Simulation summary

At the r2SCAN+rVV10//rev-vdW-DF2 level, Co(CO)3(NO)* → Co(CO)2(NO)* + CO* on the (100) face of CoSi, Co/Si-terminated, with 5.1 CH3 nm⁻² preadsorbed (1.17 nm² cell) (remark: the same calculation in rev-vdW-DF2 missed its lab check on clean surfaces' barriers; the surface itself rearranges; the layer rearranges into a higher form than its reference, and a lower one may exist; an adsorbed state may be short-lived; the barrier may be too high, as the path starts above the reactants' lowest state; the slab's lower magnetic state isn't used) shows an ETS − EIS, with the adsorbed reactant as initial state of 1.15 eV.
According to HSE06 hybrid DFT, a pair made of Si-site P and Si-site P (PSi–PSi) in sinoite (Si2N2O) (charge +1, spin 1/2, about C1 symmetry, nucleus: N with 1 P at 1.66 Å and 2 Si at 1.75 to 1.76 Å, 4.69 Å from the atom with the most spin) (remark: this charge is never the stable one) has a site-projected net spin of p character (PAW sphere) of 0.015 electrons.
According to rev-vdW-DF2, CH3CH2I* dissociation to CH2CH2I* + H* on Cl/Mo(110) with 8.9 Cl atoms/nm² (1.12 nm² cell) (remark: this method missed its lab check on clean surfaces' barriers; the barrier may be too high, as the path starts above the reactants' lowest state; the layer rearranges into a higher form than its reference, and a lower one may exist; the clean surface's value is doubtful; it binds differently on the clean surface) has a transition-state destabilisation relative to the clean surface, both energies referenced to the gas (positive = less stable) of 2.76 eV.
At the r2SCAN+rVV10 level, the tetragonal polymorph of HfO2 (P42/nmc) with 3.12% of its cation sites taken by Mg and 6.25% by Nb (stress-free, one quasi-random Hf29Nb2MgO64 cell) (remark: not checked against measurements) shows a min(apc, bpc, cpc) of 5.040 Å, an intermediate axis length of the pseudocubic unit cell of 5.043 Å and a largest pseudocubic lattice parameter of 5.185 Å.
According to harmonic transition-state theory on optB88-vdW//rev-vdW-DF2, the reaction Rh(acac)(cod)* → Rh(cyclo[CCH2CH2CHCHCH2CH2CH])(acac)* + H* on Rh(211) precovered with 7.9 O per nm² (1.78 nm² cell, acac: acetylacetonate, cod: 1,5-cyclooctadiene) (remark: the same calculation in rev-vdW-DF2 missed its lab check on clean surfaces' barriers; the surface itself rearranges; may be too fast, as any rise to the separated fragments isn't counted) has a base-10 logarithm of the forward reaction rate constant in s⁻¹ at 200 °C of 2.5, a base-10 logarithm of the forward reaction rate constant in s⁻¹ at 300 °C of 4.3 and a base-10 logarithm of the forward reaction rate constant in s⁻¹ at 400 °C of 5.5.
According to DD-r2SCAN, Sn on P's site in zinc-blende GaP [F-43m] (net spin 1 μB at charge 0 and 0 μB at charge -1) (remark: such values missed their lab check) has a reorganization energy in charge state 0, from the optimized geometry of charge state -1 of 0.19 eV, a dimensionless Huang–Rhys coupling constant S for the defect relaxing in charge state 0 from its charge -1 geometry of 8.8, an energy of the effective phonon mode at charge 0, 1D configuration coordinate for the 0/-1 transition of 20 meV, a reorganization energy in charge state -1, from the optimized geometry of charge state 0 of 0.25 eV, a dimensionless Huang–Rhys coupling constant S for the defect relaxing in charge state -1 from its charge 0 geometry of 9.9 and an energy of the effective phonon mode at charge -1, 1D configuration coordinate for the 0/-1 transition of 24 meV.
At the r2SCAN+rVV10 level, the Ru/o-HfO2/Ru stack in short circuit ((111)-oriented Pca2_1 film, (0001)-oriented metal) (6 cation planes thick, hcp Ru strained to fit the film, abrupt single-domain model, polarization counted from cubic fluorite, with 1/2 O removed and 1/2 N added for each outermost cation at its top interface) (remark: not checked against measurements; such voltages were far off in lab checks, mostly with the wrong sign) shows a (φn^top − φn^bottom)/e at zero displacement field of -0.21 V.
At the r2SCAN meta-GGA level, a pair made of a missing N atom and Al-site Sc (VN–ScAl) in AlN (in its lowest form at each charge) (remark: not checked against measurements) shows a trap level Et − Ev (+1/0) of 3.04 eV, a pressure coefficient of ε(+1/0) − EV of 0 meV/GPa and a pressure dependence of the (+1/0) level depth below EC, d(EC − ET)/dP of 42 meV/GPa.
According to PBEsol ΔSCF on r2SCAN+rVV10 geometries, a C atom (bonded to 2 H, N and C) of intact adsorbed (3-aminopropyl)triethoxysilane on H_fcc/Ru(0001) at θ_H = 1 (coverage 0.63 per nm²) (remark: not checked against measurements; at best metastable, as a reacted form is lower) has a core-level C 1s binding-energy shift (relative to C bonded to 2 H, N and C in gaseous APTES, after adding the adsorbate-free surface's work function) of -0.40 eV.
According to r2SCAN meta-GGA, cleavage on the (111) plane of LiF [Fm-3m] (cut between atomic planes 1.15 Å apart, with Li outermost on one side and F on the other) (remark: on a k-mesh that may miss the band edges) has a calculated band-gap energy at an unrelaxed cleavage opening of 1.1 Å of 3.38 eV, a calculated band-gap energy at an unrelaxed cleavage opening of 1.4 Å of 1.64 eV, a calculated band-gap energy at an unrelaxed cleavage opening of 1.9 Å of 0.00 eV, a calculated band-gap energy at an unrelaxed cleavage opening of 2.6 Å of 0.00 eV and a calculated band-gap energy at an unrelaxed cleavage opening of 3.6 Å of 0.00 eV.
At the PBEsol ΔSCF on r2SCAN+rVV10 geometries level, a Cl atom (bonded to P; one of 3 alike) of intact adsorbed POCl3 on pristine copper (111) substrate (coverage 1.14 per nm²) (remark: its lab check passed, but had no case like this; at best metastable, as a reacted form is lower) shows a Cl 2p3/2 BE (vs. EF, one-point calibration to experiment) of 200.34 eV.
At the r2SCAN on r2SCAN+rVV10 geometries level, a surface Zn atom (bonded to 4 O, and to O of the adsorbate; 1.1 Å below the adsorbate-free surface's top heavy atom) beside adsorbed atomic O on hydroxylated wurtzite ZnO(0001) (5.6 bridging OH/nm²) (coverage 0.92 per nm²) (remark: the slab has an unscreened polarization field; a bond of the surface opens) shows a Bader atomic charge q(Zn) in the electronic ground state of 1.33 e and a Bader charge on Zn in the core-hole state, including the charge of the hole of 1.90 e.
According to ωB97M-V//ωB97X-D3(BJ), the gas-phase protolysis RhCp(CO)2 + CH3C(O)OH → Rh(CH3C(O)O)(CO)2 + CpH (remark: this method missed its lab check on activation energies; part of the path wasn't followed, so the barrier may be higher) has a H(TS) − H(separated reactants) at 298 K on the singlet (S = 0) surface of 94.8 kJ mol⁻¹.
According to HSE06 hybrid DFT, oxygen interstitial close to the amorphous ZrO2/amorphous Al2O3 interface (5.1 Å into the amorphous Al2O3 from interface 2, bonded to 2 O at charge +2, bonded to 3 Al at charge -2) (remark: one site in one model; a metastable level; the defect moves or rebonds away from this site; this method missed its lab check) has an Et − Ev (0/-1), a-ZrO2 of 2.26 eV, an EC − Et (0/-1, a-ZrO2) of 2.81 eV, an Et − Ev (0/-1), a-Al2O3 of 1.95 eV and an EC − Et (0/-1, a-Al2O3) of 3.48 eV.
According to LAK, La at the position of one Al atom in amorphous Al2O3 between Ru(0001) electrodes (4.1 Å from the electrode's outer plane at interface 1, in the amorphous Al2O3, at a site bonded to 5 O, 10.5×10¹³ per cm²) (remark: one site in one model; the defect moves or rebonds away from this site; not checked against measurements) has a formation energy at the electrode's Fermi level (against double hcp La and fcc Al) of -1.39 eV.
At the PBEsol on HSE06 geometries level, a pair made of Hf-site Ti and Hf-site Ga (TiHf–GaHf) in ZrHfO4 [#7] (polar orthorhombic phase, Hf and Zr in alternate (001) planes, charge 0, spin 1/2, about C1 symmetry, nucleus: Zr with 7 O at 2.03 to 2.25 Å, 2.18 Å from the atom with the most spin) (remark: hardly checked against measurements for such a metal; a lower, rearranged state exists; the isotropic part lacks core polarization) shows a ⁹¹Zr dipolar hyperfine term T (A∥ = a_iso + 2T) of -0.42 MHz.